First-principles data

## anatase TiO2 (space group I41/amd), F on O's site
HSE06 results
total spin moment for q = +1: 0 μ_B

## scandium chromium carbide (ScCrC2) (space group P6_3/mmc), (0001) surface plane, top layer half a layer of Sc, then C
r2SCAN results
work function φ: 3.37 eV

## Ba3As2P4O16 (space group C2/c), N_O, site 8f at 0.16 0.43 0.34
r²SCAN with HSE06 band edges results
ZPL of the conduction-band-to-defect transition (initial charge state 0): 4.33 eV
Franck–Condon shift for electron capture at charge 0: 1.18 eV
average phonon energy for electron capture in charge state 0: 76 meV
Huang–Rhys factor (lower bound) for electron capture in the 0 charge state: 15.4
classical barrier height Eb for radiationless electron capture at defect charge 0: 2.11 eV
luminescence peak if a centre of charge 0 captures an electron radiatively: 3.15 eV

## Mg4NiO5 (space group C2/m), (101) surface, ending in Mg4NiO5 over Mg4NiO5, from the bulk band edges
HSE06 results
ionization energy: 5.59 eV

## 2H-MoS2, W_Mo–N_S
HSE06 results
association energy (Fermi level at the valence band maximum, positive means attraction): 0.07 eV
association energy (Fermi level in the middle of the gap, positive means attraction): 0.07 eV
association energy (Fermi level at the conduction band minimum, positive means attraction): 0.07 eV
association energy (neutral defects, positive means attraction): 0.07 eV

## Mg3Fe4V6O24 (space group P-1), (010) surface, ending in O (out of FeO3) over FeO2 (out of FeO3) and V, from the bulk band edges
HSE06 results
electron affinity: 4.80 eV

## PrCo2B2C (space group I4/mmm), (001) surface, ending in half a plane of PrC over B
r2SCAN results
work function φ: 1.94 eV

## strontium gallium oxide (SrGa4O7) (space group C2/c), (31-1) surface plane, top layer O, then GaO
r2SCAN results
perpendicular relaxation of the outermost oxygen atoms away from the slab's central plane: 0.04 Å

## C (space group Fd-3m), C_i–Ge_C
HSE06 results
remark: another spin is within 0.1 eV
total spin moment for q = 0: 0 μ_B

## B1 RbH, Sr_Rb, in equilibrium with the phases into which the crystal would decompose
r²SCAN+rVV10 with HSE06 band edges results
formation energy with the Fermi level at midgap: -0.35 eV

## Sr2IrIn8 (space group P4/mmm), (101) surface, ending in half a plane of In over In and Sr
r2SCAN results
surface energy γ: 0.68 J/m^2

## terbium copper tin sulfide (Tb3CuSnS7) (space group P6_3), Ni_Sn
r²SCAN with HSE06 band edges results
remark: further charges may be stable; 4f levels left out
(0/-) charge transition level above the VBM: 0.34 eV
(0/-) charge transition level below the CBM: 2.22 eV
(-/2-) charge transition level above the VBM: 1.19 eV
(-/2-) charge transition level below the CBM: 1.38 eV
(2-/4-) charge transition level above the VBM: 2.38 eV
(2-/4-) charge transition level below the CBM: 0.18 eV